1. Al₅Ga₅C₆N₂ [P3m1, no. 156]: HSE06@PBE calculated VBM–CBM gap 1.64 eV
2. ordered PdSe₀.₇₅S₁.₂₅ [R3, no. 146], biaxial ε∥ = +1.6%, (0001) plane: PBE density of states within about 0.4 eV of the Fermi energy 0.602 states/eV per atom, total energy per atom referenced to zero strain 3.507 meV/atom, mean in-plane stress (negative in compression) 1.821 GPa
3. Al₂GaInO₆ [R32, no. 155], ordered R32 structure with 0% unlike-atom pairs: PBEsol theoretical density 5.639 g/cm3, mean NN distance 1.923 Å, a-axis lattice constant 5.035 Å, c-axis length 26.92 Å
4. WTa₅C₆ [Cmmm, no. 65], -0.5% [001] uniaxial strain: PBE a-axis lattice constant 4.458 Å, lattice parameter b 13.40 Å, c-axis length 4.435 Å, theoretical density 14.55 g/cm3, mean NN distance 2.216 Å, smallest first-neighbour distance of tungsten 2.217 Å
5. Rb₄Si₂GeCS₂ [Cm, no. 8], +2.4% [100] uniaxial strain: PBE longest Si bond length in the first coordination shell 1.816 Å, average Poisson strain -0.428 %
6. PtLi₂P₂O₇ [Imma, no. 74]: HSE06@PBE calculated VBM–CBM gap 2.57 eV
7. AlTi [P-6m2, no. 187]: PBE heat of formation -0.26 eV/atom; vs experiment: AlTi (P4/mmm): formation enthalpy = -75 kJ/mol (298 K)
8. Zn₂NBr, nanosheet: PBE mean NN distance 2.107 Å, thickness between the outermost atoms 3.670 Å, a-axis lattice constant 3.535 Å, mean distance d_avg of the 3 nearest atoms from the Br site 2.567 Å